Simulation summary

When a Mg vacancy in B1 magnesium oxide (charge +2, spin 2, about D4h symmetry, nucleus: Mg with 6 O at 2.06 to 2.13 Å, 2.13 Å from the atom with the most spin, mean of 4 alike) is calculated with DFT-HSE06 (remark: HSE06, which gave the structure, may spread the hole too far), the CQ(²⁵Mg) is -3.07 MHz, the ηQ is 0.32, the net spin within the atom's Voronoi cell is -0.009 electrons, the integrated s spin density inside the atomic PAW sphere is -0.002 electrons, the p-projected spin magnetization within the atom's PAW sphere is -0.002 electrons and the d-orbital spin population in the atom's PAW sphere is -0.001 electrons.